r²SCAN gives LaMo₂Ga₂C (P4/mmm) (fixed LaMo₂Si₂C cell) a mean nearest-neighbour distance of 2.318 angstrom and a ⟨d_NN⟩ (Ga site, 5-fold coordination) of 2.575 angstrom.
r²SCAN gives rutile germanium dioxide (P4₂/mnm) (ε = +2% along [110], all other strain components zero) a mean nearest-neighbour distance of 1.881 angstrom, a shortest center-to-vertex distance in the Ge coordination polyhedron of 1.874 angstrom and a longest Ge bond length in the first coordination shell of 1.954 angstrom.
r²SCAN predicts that Sc2O2Se (P-3m1) (on the lattice of Sc2O2S) has a mean nearest-neighbour distance of 2.229 angstrom and a ⟨d_NN⟩ (Se site, 6-fold coordination) of 2.747 angstrom.
r²SCAN gives TiAgZn (P-6m2) (on the lattice of HfAgZn) a mean nearest-neighbour distance of 2.722 angstrom and a ⟨d_NN⟩ (Ti site, 14-fold coordination) of 2.990 angstrom.
r²SCAN predicts that Al₂SSe₂ (Imm2) (fixed Ga₂SSe₂ cell) (remark: doubtful: two programs disagree under PBEsol) has a mean nearest-neighbour distance of 2.279 angstrom.
HSE gives CaIn₂O₄ (calcium indate) (Fd3̄m) (-3.6% biaxial strain parallel to (001), zero out-of-plane strain) a mean nearest-neighbour distance of 2.148 angstrom, a shortest center-to-vertex distance in the Ca coordination polyhedron of 2.166 angstrom and a longest Ca bond length in the first coordination shell of 2.166 angstrom.
r2SCAN+rVV10 gives TiReSeTe₃ (P3m1) (fixed TiZrSeTe₃ cell) a mean nearest-neighbour distance of 2.727 angstrom and a ⟨d_NN⟩ (Re site, 6-fold coordination) of 2.671 angstrom.
r2SCAN+rVV10 gives YAlI₄ (C2/m) (fixed YGaI₄ cell) a mean nearest-neighbour distance of 3.039 angstrom and a ⟨d_NN⟩ (Al site, 6-fold coordination) of 3.210 angstrom.
r²SCAN gives TaTe₄ (tantalum tetratelluride) (P4/mcc) ([110]–[001] shear strain: +3.38%) a mean nearest-neighbour distance of 2.882 angstrom, a shortest center-to-vertex distance in the Ta coordination polyhedron of 2.881 angstrom and a longest Ta bond length in the first coordination shell of 2.901 angstrom.
r²SCAN gives Hf3CO2 (Immm) (on the lattice of Hf3CN2) a mean nearest-neighbour distance of 2.236 angstrom and a ⟨d_NN⟩ (O site, 6-fold coordination) of 2.319 angstrom.
r2SCAN+rVV10 predicts that Mo4STe7 (P3m1) (-3% uniaxial strain along [0001], other dimensions held) has a mean nearest-neighbour distance of 2.668 angstrom, a shortest center-to-vertex distance in the S coordination polyhedron of 2.465 angstrom and a longest S bond length in the first coordination shell of 2.465 angstrom.
r²SCAN predicts that Ga₂GeS (R3̄m) (fixed Sc₂GeS cell) has a mean nearest-neighbour distance of 2.689 angstrom and a ⟨d_NN⟩ (Ga site, 6-fold coordination) of 2.691 angstrom.